According to DD-RSH-CAM, a lithium-on-strontium substitution in SrSi7N10 (No. 7) (remark: further charges may be stable) has a transition level above valence band (0/-1) of 1.46 eV and a transition level below conduction band (0/-1) of 4.87 eV.
According to r2SCAN+U, the (010) surface of Na2VO(P2O7) (P21/c) (ending in O over Na, from the bulk band edges) has an ionization energy of 5.60 eV.
At the DFT (r2SCAN) level, a (001)-oriented Ca5Ag3 surface (No. 140) (Ag-terminated, with 2 Ca beneath and, on the other side, terminated by 2 Ca, with CaAg2 beneath) shows a mean surface energy of 0.56 J/m² and a mean tensile surface stress averaged over directions of -0.3 N/m.
According to r2SCAN with HSE06 band edges, Al3BC3 (No. 185) has a p type limit above valence band of -0.19 eV and a n type limit below conduction band of -0.52 eV.
According to DFT (r2SCAN), a neutral tantalum monovacancy in ScGeTaO6 (No. 102) (μ_Ta at the Ta-rich limit) has a unrelaxed formation energy of 19.11 eV and a change of net moment of 1 μB.
According to r2SCAN with HSE06 band edges, Cl on O's site in BaCO3 (Pmmn) (site 4e at 0.25 0.55 0.63) (remark: further charges may be stable) has a transition level above valence band (+1/0) of 3.53 eV, a transition level below conduction band (+1/0) of 2.94 eV, a transition level above valence band (0/-1) of 3.89 eV and a transition level below conduction band (0/-1) of 2.58 eV.
According to DFT (r2SCAN), a (111)-oriented double perovskite Ba2NiOsO6 surface (terminated by a half layer of Ni, with BaO3 beneath) has a surface energy of 0.93 J/m2.
According to r2SCAN with HSE06 band edges, a lanthanum-on-calcium substitution in CaMg(AsO4)F (No. 15) (growth conditions giving the lowest defect formation energy) has a formation energy with Fermi level at valence band top (charge +1) of -3.50 eV and a formation energy with Fermi level at valence band top (charge -1) of 6.77 eV.
According to hybrid DFT (HSE06), a random solid solution of Sr0.257Sn0.743Te (No. 225) has a computed band gap with spin-orbit coupling of 1.04 eV.
According to DFT (r2SCAN), a gallium-on-hafnium substitution complexed with a fluorine-on-oxygen substitution in ordered Hf0.5Zr0.5O2 (No. 7) (ordered alloy structure) has a lowest energy found relative to the nearest pair (charge 0, 3.55 Å apart) of 0.23 eV, a lowest energy found relative to the nearest pair (charge 0, 3.74 Å apart) of 0.32 eV, a lowest energy found relative to the nearest pair (charge 0, 4.45 Å apart) of 0.28 eV, a lowest energy found relative to the nearest pair (charge 0, 4.74 Å apart) of 0.34 eV, a lowest energy found relative to the nearest pair (charge 0, 4.77 Å apart) of 0.33 eV and a lowest energy found relative to the nearest pair (charge 0, 4.81 Å apart) of 0.33 eV.
At the DD-RSH-CAM level, an indium-on-cadmium substitution in stannite Cu2CdSiTe4 (No. 121) shows a transition level above valence band (+1/0) of 1.30 eV, a transition level below conduction band (+1/0) of 0.20 eV, a transition level above valence band (0/-1) of 1.33 eV and a transition level below conduction band (0/-1) of 0.18 eV.
At the r2SCAN+rVV10 level, a (100)-oriented C2H6K3O8P surface (No. 2) (H-terminated, with a half layer of O and K beneath) shows an outer atoms move out from slab middle (H) of -0.02 Å.
At the DFT (r2SCAN) level, a small electron polaron in P4ON6 (No. 58) shows a trapping energy of 1.32 eV, a level below conduction band of 3.89 eV, a distortion energy of 2.57 eV and a hopping barrier of 1.07 eV.
At the r2SCAN with HSE06 band edges level, an aluminum self-interstitial in Ba3AlF9 (No. 62) (growth conditions giving the lowest defect formation energy) (remark: further charges may be stable) shows a formation energy with Fermi level at valence band top (charge +3) of -14.46 eV, a formation energy with Fermi level at valence band top (charge +2) of -7.72 eV, a formation energy with Fermi level at valence band top (charge +1) of -1.77 eV, a formation energy with Fermi level at valence band top (charge 0) of 4.53 eV, a formation energy with Fermi level at valence band top (charge -1) of 11.69 eV and a formation energy with Fermi level at valence band top (charge -2) of 18.95 eV.
At the r2SCAN with HSE06 band edges level, a magnesium-on-actinium substitution in AcSF (No. 129) (remark: further charges may be stable) shows a zero phonon line (electron capture at charge 0) of 2.16 eV, a relaxation energy (electron capture at charge 0) of 0.94 eV, a mean phonon energy (electron capture at charge 0) of 25 meV, a lower bound on the Huang Rhys factor (electron capture at charge 0) of 38.1, a classical barrier to nonradiative capture (electron capture at charge 0) of 0.40 eV and an emission peak if radiative (electron capture at charge 0) of 1.22 eV.
According to DFT (r2SCAN), the (0001) surface of NiFe5O8 (R-3m) (ending in half a plane of Ni over Fe) has a moment within spheres of topmost atoms (Ni) of 1.39 μB and a moment within spheres of topmost atoms (Fe) of 2.97 μB.
At the DFT (r2SCAN) level, a (001)-oriented MgZrZn3 surface (No. 63) (MgZrZn3-terminated, with MgZrZn3 beneath) shows a tensile surface stress averaged over directions of 1.9 N/m.
At the r2SCAN with HSE06 band edges level, S vacancy in Ag7PS6 (P213) (site 4a at 0.97 0.97 0.97, in the growth that favours it most) shows a formation energy with Fermi level at valence band top (charge +2) of -0.43 eV, a formation energy with Fermi level at valence band top (charge 0) of 0.78 eV, a formation energy with Fermi level at valence band top (charge -1) of 3.09 eV and a formation energy with Fermi level at valence band top (charge -2) of 4.97 eV.
At the r2SCAN+rVV10 with HSE06 band edges level, a tellurium-on-cadmium antisite in ordered Hg0.125Cd0.875Te (No. 216) (at (0.0, 0.25, 0.25), Wyckoff 24g, synthesis conditions most conducive to this defect) (remark: further charges may be stable) shows a formation energy with Fermi level in mid gap of 1.46 eV.
According to r2SCAN with HSE06 band edges, an indium monovacancy in In2SnO5 (No. 63) (growth conditions giving the lowest defect formation energy) (remark: further charges may be stable) has a formation energy with Fermi level in mid gap of 5.74 eV.
At the hybrid DFT (HSE06) level, a germanium-on-phosphorus substitution in InSiP3 (No. 62) (on the 8d position, fractional coordinates 0.1, 0.07, 0.59) shows a transition level above valence band (0/-1) of 0.02 eV and a transition level below conduction band (0/-1) of 0.49 eV.
According to r2SCAN with HSE06 band edges, a fluorine-on-oxygen substitution in HfGe2O6 (No. 15) (8f (0.13, 0.49, 0.95), growth conditions giving the lowest defect formation energy) (remark: further charges may be stable) has a formation energy with Fermi level in mid gap of 0.27 eV.
According to DFT (r2SCAN), a (011)-oriented double perovskite LiSm2OsO6 surface (terminated by a half layer of Li, with O beneath) has a surface energy of 1.17 J/m2.
According to r2SCAN with HSE06 band edges, Ca2LaNbO6 (No. 7) has a p type limit above valence band of 2.25 eV and a n type limit below conduction band of 1.03 eV.